{"compound": "chalcopyrite BeGeAs₂", "system": "carriers: holes", "method": "PBEsol, with the gap widened to HSE06's", "optical dielectric constant ε_∞ with the gap opened to match HSE06": 11.0, "static dielectric constant ε_0 with a scissor correction to the HSE06 gap": 12.1}
{"compound": "AlCdAsSe", "space_group": "R3m", "system": "carriers: holes", "method": "PBEsol, with the gap widened to HSE06's", "optical dielectric constant ε_∞ with the gap opened to match HSE06": 7.3, "static dielectric constant ε_0 with a scissor correction to the HSE06 gap": 10.1}